Computed values

| Formula | Space group | System | Functional | Remark | Result |
|---|---|---|---|---|---|
| amorphous gallium-zinc oxide (5:1 Ga:Zn) | - | O atom (bonded to 3 Ga at 1.85 to 1.97 Å), sample 3, generated by quenching, no defect introduced | r²SCAN with semicore states | such values missed their lab check; a learned potential made the glass | ¹⁷O quadrupolar coupling constant C_Q 3.48 MHz |
| amorphous phase of In-Ga-Zn-O with 1:3:2 cation stoichiometry | - | O atom (bonded to 3 Ga; 2.83 Å from the defect) at an O vacancy holding one H (charge -1; as H on metal; the missing O was bonded to 2 Ga and 1 Zn; nearest metals Ga at 1.5 Å, Ga at 1.7 Å, Zn at 2.3 Å, Ga at 3.2 Å and Ga at 3.3 Å) | r2SCAN meta-GGA | such values missed their lab check; a learned potential made the glass; metals trap two of the electrons, and in HSE06 such forms are almost never as stable as charge +1 | ¹⁷O quadrupolar coupling constant C_Q 5.71 MHz; electric-field-gradient (EFG) asymmetry η 0.34 |
| aqueous species Ba(C5H7O2)(H2O)7⁺ | - | distorted capped square antiprismatic, singlet, ligand bound by 2 carbonyl O; ligand, in any protonation state: acetylacetonate | ωB97M-V/SMD//B3LYP-D4 with no outer waters | - | orbital energy of the HOMO -8.484 eV; LUMO energy (may be a diffuse state) 0.296 eV; Gibbs energy of solvation in a continuum solvent -303.9 kJ/mol; dipole moment about the center of mass 11.70 D |
| pristine (-111) facet of m-ZrO2 | - | surface Zr atom (bonded to 5 O, and to O of the adsorbate; 1.1 Å below the adsorbate-free surface's top heavy atom) beside intact adsorbed CF3COOH, adsorbed at an areal density of 0.75/nm² | PBEsol ΔSCF on r²SCAN+rVV10 geometries | its lab check passed, but had no case like this; at best metastable, as a reacted form is lower; a bond of the surface opens; less sure for a transition metal in a compound | binding energy offset of the zirconium 3d5/2 photoemission peak from the substrate's own peak -0.06 eV |
| amorphous InGaZnO4 with 6.9 OH per nm² | - | Ru atom (in a molecule with no bond to the surface; bonded to 10 C) of intact adsorbed RuCp2, coverage 0.86 per nm² | r²SCAN+rVV10 | one small patch, and a learned potential made the glass; the surface is metastable, as it has a lower form | minimum Ru–C bond length 2.17 angstrom; longest Ru–C bond length 2.20 angstrom; vertical position with respect to the top non-H surface atom prior to adsorption 1.9 angstrom |
| titanium disilicide (TiSi2) | Fddd, #70 | free-standing (111) nanofilm (thickness 0.87 nm), axes labelled so that a is shortest and c longest, 14-layer slab, both surfaces Si-terminated, cut plane 0.28 Å above the next Si layer, 4.4 H atoms/nm² in an ordered overlayer on the upper surface, T = 300 K, transport along [1-10] | RPBE on rescaled r²SCAN geometries | not checked against measurements; for the clean film: partly reconstructed from the ideal cut | fraction of the adsorbate-free film's ballistic conductance along the same lattice direction 0.740 |
| OH-terminated SiO2(101) (α-cristobalite, single silanols, 4.9 OH nm⁻²) | - | etch step (*NH)SiF(CH3)2 + HF(g) + NH3(g) → *NH2 + NH3(g) + SiF2(CH3)2(g) (HF breaking the last Si-N back bond, with NH3 as the proton's relay), 1.63 nm² surface cell | RPBE//r²SCAN+rVV10 | r2SCAN+rVV10 missed its lab check on barriers; a higher saddle may lie on the way; a proton is already shared or passed in the adsorbed state | forward barrier from the adsorbed state 0.80 eV; max(E_later − E_earlier) over all pairs of states on the reaction pathway, desorption included 0.80 eV |
| gaseous B(NH2)(NHtBu)2 | - | name: aminobis(tert-butylamino)borane | PBE0-D3(BJ)//ωB97X-D3(BJ) | - | IP_vert 7.64 eV |